Computed values

| compound | symmetry | case | theory | result |
|---|---|---|---|---|
| Zr₅NiSb₃ | #193 | - | isotropic Eliashberg theory in r²SCAN | superconducting critical temperature Tc (isotropic Migdal–Eliashberg, r2SCAN) 0.8 K |
| K₂AcClF₄ | #123 | - | GGA-PBEsol | constant-volume pressure rise per kelvin at 300 K from DFT-PBEsol 3.16 MPa/K; adiabatic temperature rise per unit pressure at 300 K (PBEsol) 17.2 K/GPa |
| Sc2CoSi | Fm-3m | - | r2SCAN meta-GGA | net magnetic moment μ 0.0 μB/atom |
| K₃TlF₄ | #160 | carriers: electrons | PBEsol, with HSE06's band energies | n-type density-of-states effective mass from HSE06 bands 2.21 m0 |
| Ni2Bi6I3 | Imm2 | - | r²SCAN+rVV10 | transport spin polarisation Pt (negative for minority spin) 0.0 %; RMS Fermi velocity vF,rms 3.95 10⁵ m/s; smallest unscreened plasma frequency for any polarisation direction 1.69 eV; resistivity scaling figure of merit ρ0 × λ 36.5 10⁻¹⁶ Ω m²; minimum ρλ over the transport axes 25.1 10⁻¹⁶ Ω m²; ρλ figure of merit along the least favorable axis 65.5 10⁻¹⁶ Ω m² |
| Li₂CuAlSb₂ | #115 | - | HSE06 hybrid DFT | theoretical band gap Eg 0.8 eV |
| MoS₃ | #2 | - | HSE06 hybrid DFT | theoretical band gap Eg 1.5 eV |
| Tl₂CdSe₂ | #115 | - | r²SCAN+rVV10 | enthalpy of formation -0.5 eV/atom |
| Nb2OCl7 | Fmm2 | - | r²SCAN+rVV10 | theoretical density 2.54 g/cc; formation energy ΔEcp relative to the most competing phases 51 meV atom⁻¹; cohesive energy 4.31 eV/atom |
| BN₉ | #146 | - | r²SCAN+D4 | static εr 3 |
| SnICl | #186 | - | HSE06 hybrid DFT | theoretical band gap Eg 2.8 eV |
| ordered PbBr₀.₅Cl₁.₅ | #224 | - | r²SCAN+rVV10 | frequency of the lowest-lying optical mode 9 cm⁻¹; maximum phonon frequency ω_max 194 cm⁻¹ |